a-Ta₂O₅ slab with 4.7 surface OH per nm², reaction [C2H3O2]* + MoO2Cl2 → Cl* + [C2H3O2]MoO2Cl* at a full inhibitor layer of acetic acid (bound by AcOH + OH* → C2H3O2* + H2O; 3.9 per nm²), less one molecule per cell,, surface cell area 1.27 nm²
functional: r2SCAN+rVV10
remark: one patch of a glass that a learned potential made; the slab has a lower form
atoms-in-molecules (AIM) charge of the reacting Ta atom at the transition state: 2.98 e
atoms-in-molecules (AIM) charge of the reacting O atom at the transition state: -1.28 e
atoms-in-molecules (AIM) charge of the reacting Mo atom at the transition state: 2.63 e
atoms-in-molecules (AIM) charge of the reacting Cl atom at the transition state: -0.64 e